Compound; Symmetry; System; Method; Remark; Result
Ga2AlB5N8; Pm; neutral lithium interstitial defect (Li_i), 32 atoms per supercell; r²SCAN+D3(BJ)-ATM; -; "M_tot per cell 1 μB; largest on-site spin moment 0.066 μB"
CsUZrTe5; Pmma; neutral uranium-site vacancy (VU), 32 atoms per supercell; LDA; doubtful; M_tot per cell 3.057 μB
Sn6SiO8; F-43m; rhenium substitutional on tin, 8.33% Re-doped; r2SCAN; -; "M_tot per cell 0.999 μB; largest on-site spin moment 0.927 μB"
CaH2ZnSiO5; Cc; neutral H vacancy (site 2 of 2), 40-atom cell; r2SCAN; -; "M_tot per cell 1 μB; largest on-site spin moment 0.325 μB"
In3Ga3As2Sb4; P3m1; neutral gallium-site vacancy (VGa) (site 3 of 3), 36 atoms per supercell; PBE0; doubtful; M_tot per cell 1 μB
NaAg2SbBr6; R3; neutral Ag vacancy (site 2 of 2), 30-atom cell; PBEsol; doubtful: the moment doesn't fit the electron count, so bands are partly filled on this k-mesh; "M_tot per cell 0.774 μB; largest on-site spin moment 0.075 μB"
Cu2Ti3O8; C2/m; antimony-on-titanium substitution (SbTi) (site 1 of 2), site fraction 1/6; WC; not the ground state; "M_tot per cell 3 μB; largest on-site spin moment 0.467 μB"
ordered Rb1.5K0.5S; P-4m2; bismuth-on-sulfur substitution (BiS), site fraction 1/8; PBEsol+D3(BJ); -; M_tot per cell 1.001 μB
Cs3CoH6; Fm-3m; neutral cesium-site vacancy (VCs) (6-fold site), 30 atoms per supercell; r2SCAN; doubtful: two programs disagree under PBEsol; M_tot per cell 1 μB
Ba4Hf3S10; I4/mmm; indium-on-hafnium substitution (InHf) (site 2 of 2), site fraction 1/6; PBEsol; doubtful; "M_tot per cell 0.490 μB; largest on-site spin moment 0.039 μB"
Ba5Cr5O14; P-3m1; arsenic-on-oxygen substitution (AsO) (2-fold site), site fraction 1/14; WC; not the ground state; "M_tot per cell 11 μB; largest on-site spin moment 2.009 μB"
AgCu2PS4; Pmn21; palladium-on-copper substitution (PdCu), 12.5% Pd substitution; HSE06; -; "M_tot per cell 1 μB; largest on-site spin moment 0.603 μB"
Tl2SeBr6; I4/m; neutral selenium-on-bromine antisite defect (SeBr) (site 1 of 2), 36 atoms per supercell; TPSSh; -; "M_tot per cell 1 μB; largest on-site spin moment 0.479 μB"
NaLa2TaO6; R3; neutral sodium-on-lanthanum antisite defect (NaLa) (site 1 of 2), 30 atoms per supercell; r2SCAN; -; M_tot per cell 2 μB
CsTaP2O8; C2/m; neutral cesium-site vacancy (VCs), 48 atoms per supercell; DD-RSH-CAM; doubtful; M_tot per cell 1 μB
wurtz-stannite Ag2CdGeS4; -; iron-on-silver substitution (FeAg), site fraction 1/8; TM; -; "M_tot per cell 3.074 μB; largest on-site spin moment 2.759 μB"